At the DFT-r2SCAN level, La3Rh2In3Ge in P-62m shows a lanthanum 5d occupation number per atom of 2.1, a La 5d-band center vs. EF (occupied states) of -2.34 eV, a lanthanum 4f occupation number per atom of 0.2, a La 4f-band center vs. EF (occupied states) of -1.56 eV, a rhodium 4d occupation number per atom of 8.4 and a Rh 4d-band center vs. EF (occupied states) of -2.05 eV.

At the DFT-HSE06 level, NiSe2O6 in P21/c shows a calculated energy band gap of 2.3 eV.